{"compound": "polar orthorhombic (Pca21) ZrO2 with Y on 6.25% of the cation sites and H on 3.12% of the anion sites", "system": "stress-free, one quasi-random Zr30Y2O62H2 cell, uniform polarization reversal through the tetragonal structure", "method": "r²SCAN+rVV10", "mean displacement of the anion sublattice relative to the cation sublattice [Å]": 0.551, "effective charge per anion over the polarisation reversal path [e]": -1.90}
{"compound": "amorphous oxide of Ga and Zn in the atomic ratio 2:1", "system": "Ga atom (bonded to 4 O; 3.47 Å from the defect) at interstitial H (charge -1; as a hydroxyl; nearest metals Ga at 2.4 Å, Ga at 2.5 Å, Ga at 2.6 Å, Ga at 2.8 Å and Zn at 3.0 Å)", "method": "r2SCAN", "remark": "not checked against measurements; a learned potential made the glass; metals trap two of the electrons; includes a lasting rearrangement of the glass; without the cell's charged background, about 0.2 eV higher per unit of positive charge; with the core hole its sign may differ", "initial-state Ga 1s binding energy relative to the average for gallium in the defect-free film [eV]": 0.30, "Ga 1s binding energy shift in the initial-state approximation, relative to the same atom without the defect [eV]": -0.20}
{"compound": "alpha-cristobalite SiO2 (101) surface, single silanol coverage 4.9 /nm²", "system": "reaction O-BEt2* + O3 → O-BEt(OOOEt)* (oxidant's insertion; following O-H* + BEt3 → O-BEt2* + C2H6; the grafted B is bonded to one O of the surface), 1.63 nm² cell", "method": "r²SCAN+rVV10", "ZPE correction to the reaction energy, separated reactants → product [eV]": 0.16}
{"compound": "Si(100)-(2×1), with one F on each dimer atom", "system": "one impact of a neutral 5 eV H atom, incident along the normal, aimed at a point 0.1 Å from the highest Si atom, on a line that passes 0.59 Å from F 1.5 Å above the top and 0.10 Å from Si at the top, slab at 0 K, depths below the host's highest atom, negative above it", "method": "r²SCAN molecular dynamics", "remark": "one trajectory, not a mean", "r(projectile–nearest atom) at t = 13.9 fs [Å]": 1.64, "r(projectile–nearest atom) at t = 16.7 fs [Å]": 1.13, "r(projectile–nearest atom) at t = 30.9 fs [Å]": 1.52, "r(projectile–nearest atom) at t = 47.2 fs [Å]": 1.54, "r(projectile–nearest atom) at t = 66.8 fs [Å]": 1.81, "r(projectile–nearest atom) at t = 86.2 fs [Å]": 2.92}
{"compound": "oxidation of the Si-Si bond of a cluster-model native oxide of silicon, SiH(OSiH3)(SiH3)-SiH3, by H2O2 with added HF in water", "system": "3 further explicit waters, etchant at 1 mol/L, its parts already together, multistep oxidation", "method": "LC-ωPBE-D3(BJ)/SMD//B3LYP-D4", "remark": "this method missed its lab check; in ωB97M-V/SMD it lies below a neighboring minimum, so is no barrier from that side", "first transition-state Gibbs energy referenced to infinitely separated reactants (silicon–oxygen bond formation and 2 hydrogen transfers, 25 °C) [kJ mol⁻¹]": 68.2}
{"compound": "wurtzite aluminium nitride", "system": "Ga_{Al}-C_{N} complex, charge +1, spin 1, about C1 symmetry, nucleus: Al with 3 N at 1.85 to 1.86 Å and 1 C at 2.09 Å, 2.09 Å from the atom with the most spin", "method": "r²SCAN on HSE06 geometries", "²⁷Al quadrupolar coupling constant [MHz]": 12.8, "net spin within the atom's Voronoi cell [electrons]": 0.068}
{"compound": "Mn segregated to the coincidence interface between Rh(111) and Ti(0001)", "system": "substituting on the most open Rh site, one solute atom per 1.00 nm², matched at 16:13 surface cells, rotated by 13.9°, Ti strained by 1.6% and 1.6%", "method": "r2SCAN", "remark": "not checked against measurements; an idealized interface, with no sites tried inside the Ti", "E_seg vs. substitutional solute in bulk Rh (E_seg < 0: segregation favored) [eV]": 0.79}
{"compound": "Ge(110) with adsorbed H covering the rest of the surface", "system": "loss peak (mostly the Ge-H stretch of GeH bonded to three Ge) in the infrared difference spectrum (after less before, reacting groups only, field normal to the surface, 20 cm-1 line width) of the step PH3(g) → PH2* + H* (at two bonded surface atoms (bare Ge and bare Ge)), 1.4 nm² cell", "method": "r²SCAN+rVV10", "remark": "not checked against measurements; the product may have lower forms", "I_IR lost per cell (one line of equal height) [km/mol]": 17}
{"compound": "amorphous form of Ga2O3", "system": "Ga atom (bonded to 4 O; 3.58 Å from the defect) at an O vacancy (charge +2; the missing O was bonded to 3 Ga; nearest metals Ga at 2.1 Å, Ga at 2.2 Å, Ga at 3.0 Å, Ga at 3.1 Å and Ga at 3.3 Å)", "method": "LAK on r²SCAN geometries", "remark": "such values missed their lab check; a learned potential made the glass", "⁷¹Ga quadrupole coupling constant (C_Q) [MHz]": 19.6}
{"compound": "surface step Ir(cyclo[C(CHCH3)CHCHCHCH])* → Ir* + cyclo[C(CHCH3)CHCHCHCH]* on N-precovered Ir(111) (3.9 N nm⁻²)", "system": "1.03 nm² cell", "method": "optB88-vdW//rev-vdW-DF2", "remark": "this method puts whole depositions too far uphill", "energy change of the surface reaction, each species adsorbed on its own [eV]": 0.38}
{"compound": "molybdenite (moly disulfide)", "space_group": "No. 194", "system": "N_{S}, 2H polytype, at the measured lattice, charge -1, C3v symmetry", "method": "HSE06", "average N–Mo bond length over 3 bonds to the defect N [Å]": 2.009}
{"compound": "alpha-phase Al2O3 with a clean exposed (1-102) plane", "system": "ordered monolayer of the amine C6H7N (R-NH2 → RNH2*, R = phenyl), 2.74 molecules per nm², 2 per cell", "method": "optB88-vdW on rev-vdW-DF2 geometries", "remark": "this kind of calculation missed its lab check; such changes were mostly too negative", "change in work function after coating, taken as the vacuum-level step with band bending neglected [eV]": -1.54}
{"compound": "bimolecular oxidative-addition reaction between RuCl4(g) and H2O(g) producing RuH(OH)Cl4(g)", "method": "ωB97X-D3(BJ)", "length of the reacting O–H bond in the second reactant [Å]": 0.96, "Mayer bond order in reactant 2 of the O–H bond involved in the reaction": 1.00, "q_Hirshfeld(O) in reactant 2 [e]": -0.33}
{"compound": "amorphous mixed oxide of indium, gallium and zinc in the atomic proportions 1:1:2", "system": "O atom (bonded to 1 Ga and 3 Zn; 2.93 Å from the defect) at an O vacancy holding one H (charge +1; as H on metal; the missing O was bonded to 1 Ga and 3 Zn; nearest metals Zn at 1.8 Å, Zn at 1.8 Å, Zn at 2.2 Å, Ga at 2.7 Å and Zn at 3.3 Å)", "method": "LAK on r²SCAN geometries", "remark": "such values missed their lab check; a learned potential made the glass", "¹⁷O QCC (C_Q) [MHz]": -2.12}
{"compound": "gas-phase dissociative electron attachment e⁻ + Zr(MeCp)Me → ZrMe + MeCp⁻", "method": "CCSD(T)//ωB97X-D3(BJ)", "remark": "not checked against measurements; a ground state's spin is unsure; spin-contaminated", "thermochemical threshold at 0 K [eV]": 2.92}
{"compound": "orthorhombic antipolar polymorph of HfO2 with Pbca symmetry", "system": "clamped to the polar phase's (101) plane at +3% biaxial strain, in its own lowest orientation", "method": "LDA", "remark": "not checked against measurements", "relative energy with respect to the ferroelectric Pca2_1 film [meV per formula unit]": -12.6}